tetragonal TaAuAg(110) (P4/nmm, no. 129), slab thickness = 6.0 Å
functional: HISS
remark: doubtful: it includes the strain energy of another functional's geometry
surface energy: 1.72 J/m²

tetragonal Na2AgAsS4(100) (I-4, no. 82), slab thickness = 10.5 Å
functional: SevenNet-l3i5 (machine-learned potential)
surface energy: 0.14 J/m²

tetragonal TiNi2Cu(110) (P4/mmm, no. 123), slab thickness = 8.6 Å
functional: r2SCAN
surface energy: 1.79 J/m²

orthorhombic CrNiP(010) (Pnma, no. 62), slab thickness = 5.2 Å
functional: r2SCAN
remark: not the ground state; doubtful
surface energy: 1.90 J/m²

triclinic Ti13Ni2(110) (P-1, no. 2), slab thickness = 8.3 Å
functional: HISS
remark: doubtful: it includes the strain energy of another functional's geometry
surface energy: 2.38 J/m²

Y3CuZn2 (P4/mmm), (101) surface, 9.9 Å film
functional: PBEsol
surface energy: 1.40 J/m²

tetragonal LaRu2Ge2(100) (I4/mmm, no. 139), slab thickness = 4.3 Å
functional: r2SCAN+SOC
surface energy: 1.76 J/m²

orthorhombic ZnTe(010) (Pmmn, no. 59), slab thickness = 19.8 Å
functional: HSE06
surface energy: 0.14 J/m²
lab value: ZnTe (F-43m): surface energy 0.56 J/m² ((110) face, fracture energy, fracture experiments)

monoclinic TaMo2Si6(100) (C2/m, no. 12), slab thickness = 17.8 Å
functional: PET-OMat-S (machine-learned potential)
surface energy: 2.39 J/m²

Mg2IrZn2 (C2/c), (110) surface, 8.5 Å film
functional: r2SCAN-L
remark: doubtful: it includes the strain energy of another functional's geometry
surface energy: 1.00 J/m²

trigonal HgBi2(10-10) (P-3m1, no. 164), slab thickness = 15.6 Å
functional: r2SCAN
surface energy: 0.49 J/m²

monoclinic Sc3In2Se6(010) (C2/m, no. 12), slab thickness = 17.3 Å
functional: HSE06
remark: doubtful: it includes the strain energy of another functional's geometry
surface energy: 0.69 J/m²

La2Ni2AsP (P-6m2), (11-20) surface, 8.1 Å film
functional: PET-OMat-S (machine-learned potential)
surface energy: 1.22 J/m²

NbV4W5 (P4/mmm), (110) surface, 4.4 Å film
functional: vdW-DF2
remark: doubtful: it includes the strain energy of another functional's geometry
surface energy: 2.41 J/m²

CdSnZn2Te4 (I-4), (100) surface, 16.3 Å film
functional: LDA
remark: doubtful: it includes the strain energy of another functional's geometry
surface energy: 0.34 J/m²

rhombohedral Sc4Co2Au(0001) (R-3m, no. 166), slab thickness = 21.3 Å
functional: r2SCAN
surface energy: 1.25 J/m²

rhombohedral AuGaS2(11-20) (R-3m, no. 166), slab thickness = 3.6 Å
functional: SevenNet-0 (machine-learned potential)
surface energy: 0.05 J/m²

tetragonal Sn4GeTe5(110) (I4, no. 79), slab thickness = 13.9 Å
functional: WC
remark: doubtful: it includes the strain energy of another functional's geometry
surface energy: 0.31 J/m²

orthorhombic YScO3(001) (Pnma, no. 62), slab thickness = 10.8 Å
functional: SevenNet-l3i5 (machine-learned potential)
surface energy: 1.28 J/m²

rhombohedral SrCa2Zn2Ga2(11-20) (R-3m, no. 166), slab thickness = 4.5 Å
functional: PBEsol
surface energy: 0.75 J/m²

tetragonal YIrSi3(100) (I4mm, no. 107), slab thickness = 4.2 Å
functional: PBEsol
surface energy: 1.53 J/m²

tetragonal NbRu3Ge2(101) (P4/mmm, no. 123), slab thickness = 11.4 Å
functional: vdW-DF-cx
remark: doubtful: it includes the strain energy of another functional's geometry
surface energy: 2.44 J/m²

CaRh2GeP (I4mm), (100) surface, 6.0 Å film
functional: r2SCAN+D3(BJ)
surface energy: 1.70 J/m²

monoclinic Y2RhSi2(010) (C2/m, no. 12), slab thickness = 4.2 Å
functional: PBEsol
surface energy: 1.77 J/m²